First-principles data

crystal & space group & method & formation energy [eV/atom] \\
\hline
Ba2RuSnO6 & P4/mmm & DFT (PBEsol) & -2.1 \\
LiPZr2O6 & P4/mmm & MACE-MPA-0 (machine-learned potential) & -2.0 \\
TiSeTe & P-6m2 & PBE+D3(BJ) & -0.8 \\
Rh$_{3}$PtNi$_{2}$Al$_{6}$ & P4mm & PET-OMat-S (machine-learned potential) & -0.9 \\